Formula, Symmetry, Case, Method, Result
SnInAu, No. 186, "neutral point defect V_Au, 24-atom cell, from the pure elements", DFT (PBEsol), formation energy 0.66 eV
IrRhNi2Al4, P4/mmm, -, PET-OMat-S (machine-learned potential), shear modulus (Hill average) 79.62 GPa; Young's modulus (Hill average) 208.3 GPa; elastic constant C11 266.5 GPa; elastic constant C12 123.7 GPa; elastic constant C13 158.7 GPa; elastic constant C33 216.1 GPa
Rh5Sr2Sb4, No. 69, "point defect Bi_Sb, 1 in 12", HSE03, density of states within about 0.4 eV of the Fermi level 0.443 states/eV per atom
Al4Cu2Co, -, "slab model of the (100) surface, about 12 Å thick (on the ordered crystal's own axes), with Sn for the outermost Al", optB88-vdW, density of states within about 0.2 eV of the Fermi level 0.509 states/eV per atom